DFT results

GGA-PBEsol gives a sheet of Ge3H (with F for the outermost H) a mean nearest-neighbour distance of 2.102 Å, a separation of the outermost nuclei along the surface normal of 10.76 Å and a separation between a replacement atom and the closest atom in the rest of the thin film of 1.759 Å.

GGA-PBE gives the (1 1 0) surface plane of gallium(III) antimonide (8.8 Å slab) a mean nearest-neighbour distance of 2.676 Å, a slab thickness d between the centres of the outermost atoms of 7.162 Å and a shortest interatomic distance of 2.664 Å.

GGA-PBEsol gives a thin (10-10)-oriented layer of Cs1 Y1 (ca. 8 Å thick, outermost cesium exchanged for sodium) a mean nearest-neighbour distance of 3.513 Å, a separation of the outermost nuclei along the surface normal of 8.008 Å and a separation between a replacement atom and the closest atom in the rest of the thin film of 3.669 Å.

GGA-PBEsol predicts that the (1 0 0) surface plane of monoclinic indium sesquioxide in C2/m (11.6 Å slab) has a mean nearest-neighbour distance of 2.089 Å, a slab thickness d between the centres of the outermost atoms of 10.27 Å and a shortest interatomic distance of 2.047 Å.

GGA-PBEsol predicts that the (0 0 1) surface plane of rammelsbergite (nickel diarsenide) (8.8 Å slab) has a mean nearest-neighbour distance of 2.277 Å, a slab thickness d between the centres of the outermost atoms of 6.927 Å and a shortest interatomic distance of 2.244 Å.

LDA predicts that a thin (001)-oriented layer of titanium monosilicide (ca. 10 Å thick, outermost silicon exchanged for copper) has a mean nearest-neighbour distance of 2.419 Å, a separation of the outermost nuclei along the surface normal of 8.772 Å and a separation between a replacement atom and the closest atom in the rest of the thin film of 2.307 Å.

GGA-PBEsol gives the (11-20) surface of Si3C in R3m (6.6 Å film) a mean nearest-neighbour distance of 1.982 Å, a slab thickness d between the centres of the outermost atoms of 6.431 Å and a shortest interatomic distance of 1.825 Å.

r²SCAN gives the (11-20) surface of CdZnSe2 in P3m1 (6.2 Å film) a mean nearest-neighbour distance of 2.458 Å, a slab thickness d between the centres of the outermost atoms of 4.633 Å and a shortest interatomic distance of 2.375 Å.

GGA-PBE gives the (1 0 0) surface plane of tetragonal ordered Hf0.5Ti0.5O2 in P-421m (4.8 Å slab) a mean nearest-neighbour distance of 1.867 Å, a slab thickness d between the centres of the outermost atoms of 4.308 Å and a shortest interatomic distance of 1.824 Å.

GGA-PBE gives the (11-20) surface plane of hexagonal Ca1 F1 I1 in P63/mmc (5.5 Å slab) a mean nearest-neighbour distance of 2.495 Å, a slab thickness d between the centres of the outermost atoms of 3.405 Å and a shortest interatomic distance of 2.216 Å.

GGA-PBEsol predicts that the (0 0 1) surface plane of monoclinic Ga4 Ru3 in C2/m (9.6 Å slab) has a mean nearest-neighbour distance of 2.470 Å, a slab thickness d between the centres of the outermost atoms of 7.885 Å and a shortest interatomic distance of 2.424 Å.

GGA-PBE gives the (001) surface of CrMnAlSb in P21 (9.9 Å film) a mean nearest-neighbour distance of 2.594 Å, a slab thickness d between the centres of the outermost atoms of 9.110 Å and a shortest interatomic distance of 2.555 Å.

PBE+D3(BJ) gives a freestanding sheet of orthorhombic cupric selenide in Pmmn (3-layer-thick film) a mean nearest-neighbour distance of 2.411 Å, a separation of the outermost nuclei along the surface normal of 16.44 Å and a mean interlayer distance of 6.357 Å.

GGA-PBE gives the (1 0 0) surface plane of tetragonal Ni1 Si1 Ti1 in P4/nmm (9.0 Å slab) a mean nearest-neighbour distance of 2.408 Å, a slab thickness d between the centres of the outermost atoms of 7.428 Å and a shortest interatomic distance of 2.317 Å.

GGA-PBEsol gives the (0 0 1) surface plane of orthorhombic Mo2 W1 in Cmcm (11.1 Å slab) a mean nearest-neighbour distance of 2.655 Å, a slab thickness d between the centres of the outermost atoms of 8.723 Å and a shortest interatomic distance of 2.635 Å.

GGA-PBEsol predicts that the (10-10) surface of LuF3 in P-3m1 (6.7 Å film) has a mean nearest-neighbour distance of 2.164 Å, a slab thickness d between the centres of the outermost atoms of 5.390 Å and a shortest interatomic distance of 2.150 Å.